First-principles data

* zinc-blende InSb [F-43m]: r2SCAN+rVV10 heat of formation -0.2 eV/atom [expt.: formation enthalpy = -7.44 kcal/mol (298 K)]
* trigonal BaGe4O9 [P321], (10-10)-oriented surface: DFT-r2SCAN γ_surf 1.2 J m⁻²
* tetragonal Gd4Ni3Bi8 [P-4m2]: DFT-r2SCAN crystal density 10.62 g/cc, E_coh per atom 3.76 eV/atom, DOS at E_F 0.50 per eV per atom
* TaNiB [Cmcm], (010) surface, no spin: DFT-r2SCAN γ_surf 3.0 J m⁻²
* orthorhombic SmPtGe2 [Immm]: DFT-r2SCAN V/N 20 A^3/atom
* orthorhombic BiVO4 [Pbcn], gap: HSE06, wavelength: 589, thickness: 500: an independent-particle absorption spectrum with spin-orbit coupling (r2SCAN, with HSE06's shift) calculated optical absorption edge minus bandgap (with SOC) 0.00 eV, n(589 nm) with SOC 2.53, birefringence at 589 nm with SOC 0.081
* monoclinic Na4Sn3S8 [C2/c]: r2SCAN+rVV10 calculated E_g 2.2 eV
* monoclinic Cd2InBi5 [Cm], (010)-oriented surface: RPBE γ_surf 0.1 J m⁻²
* triclinic K2MgMoO2(AsO4)2 [P1], (110)-oriented surface, on: cation: DFT-r2SCAN E_ads (H2O, metal/metalloid ion site) -1.23 eV, E_ads (NH3, metal/metalloid ion site) -1.29 eV, adsorption energy difference (H2O minus NH3) at a metal or metalloid cation site 0.06 eV
* hexagonal Mg2Ti3O8 [P6_3mc], interstitial Se (Se_i): the study of a defect (r2SCAN, against HSE06's band edges) defect formation energy at mid-gap under the most favorable growth conditions 1.11 eV, midgap interstitial formation energy E_form relative to the elemental phase 1.11 eV
* cubic Fe2NiGa [F-43m], (110)-oriented surface: DFT-r2SCAN γ_surf 2.0 J m⁻²
* monoclinic CuMgInTe3 [Cm]: DFT-HSE06 calculated E_g 1.4 eV
* Pb8Sn7RuTe16 [Cm], (20-1) surface: r2SCAN+rVV10 γ_surf 0.3 J m⁻²
* orthorhombic TeF4 [P2_12_12_1]: r2SCAN+D4 heat of formation -2.3 eV/atom [expt.: formation enthalpy = -1032.2 kJ/mol, or -2.1396 eV/atom (298 K)]
* Ba2Sn3S8 [C2/m]: DFT-r2SCAN (remark: no self-trapped carrier was found) self-trapping energy of the electron polaron 0.00 eV, electron self-trapping energy at a metal or metalloid site 0.00 eV
* orthorhombic ZrTiPd [Amm2], (001)-oriented surface: r2SCAN+rVV10 γ_surf 2.0 J m⁻²